First-principles data

tetragonal Sr3HfMn2O9 (space group P4mm) (-1.5% biaxial strain in the (001) plane) was studied in r2SCAN+rVV10, where its density of states within about 0.4 eV of the Fermi energy equals 0.239 states/eV per atom and its highest spin moment of any atom equals 2.753 μ_B.
trigonal PbSi5C4Ge2 (space group P3m1) was studied in r2SCAN, where its density of states within about 0.4 eV of the Fermi energy equals 0.213 states/eV per atom.
trigonal W2Re2S3Se5 (space group P3m1) was studied in PBE+D3(BJ), where its density of states within about 0.4 eV of the Fermi energy equals 0.441 states/eV per atom.
RbC8 (space group Fddd) (at 16 GPa) was studied in PBE+D3(BJ) (remark: doubtful), where its density of states within about 0.4 eV of the Fermi energy equals 0.161 states/eV per atom.
Within r2SCAN, Fe2TiO4 (space group Fd-3m) is found to have a density of states within about 0.4 eV of the Fermi energy of 0.433 states/eV per atom, a spin polarization around the Fermi energy of -100 % and a highest spin moment of any atom of 3.643 μ_B. In experiments on Fe2TiO4 (phase not stated), the ordered moment is 4.2 μB (for Fe, 4.2 K).
Within LDA, monoclinic NbTiSi4 (space group C2/m) (+1.5% biaxial strain in the (001) plane) is found to have a density of states within about 0.4 eV of the Fermi energy of 0.411 states/eV per atom, an E_strain of 5.050 meV/atom and a mean in-plane stress σ∥ (positive = tensile) of 3.822 GPa.
Within PBEsol, tetragonal Mg3Ag13 (space group P4mm) is found to have a density of states within about 0.4 eV of the Fermi energy of 0.266 states/eV per atom.
Within PBEsol, tetragonal Tl2Ba2CuO6 (-1.5% biaxial strain in the (100) plane) (remark: doubtful) is found to have a density of states within about 0.4 eV of the Fermi energy of 0.123 states/eV per atom.
Within GFN1-xTB (tight binding), monoclinic TiMo2SnS8 (space group C2/m) (+0.75% uniaxial strain along [100]) (remark: doubtful: it relaxed to a cell whose proportions differ from the given one's by over 8%) is found to have a density of states within about 0.4 eV of the Fermi energy of 0.676 states/eV per atom, an E_strain of 0.292 meV/atom and a stress along the uniaxial loading direction (positive for tension) of 0.377 GPa.
orthorhombic Nb2WMoSe8 (space group Pmm2) was studied in PBE, where its density of states within about 0.4 eV of the Fermi energy equals 0.471 states/eV per atom.
Within PBEsol, tetragonal PdNiAuZn (space group P4/nmm) is found to have a density of states within about 0.4 eV of the Fermi energy of 0.671 states/eV per atom and an energy relative to the F-43m ordering of 3.612 meV/atom.
trigonal Ga2NP (space group P3m1) was studied in rev-vdW-DF2, where its density of states within about 0.4 eV of the Fermi energy equals 0.220 states/eV per atom.
trigonal Ga4Al2N5P (space group P3m1) was studied in LAK, where its density of states within about 0.4 eV of the Fermi energy equals 0.033 states/eV per atom.
trigonal WMoAl10 (space group P312) (+1% biaxial strain in the (10-10) plane) was studied in r2SCAN, where its density of states within about 0.4 eV of the Fermi energy equals 0.183 states/eV per atom.
Within PBEsol, monoclinic RuPd3Si8 (space group C2/m) (at 4.5 GPa) is found to have a density of states within about 0.4 eV of the Fermi energy of 0.223 states/eV per atom.
Within r2SCAN, orthorhombic CoNiCuAl3 (space group Cmcm) (at 9 GPa) is found to have a density of states within about 0.4 eV of the Fermi energy of 0.442 states/eV per atom.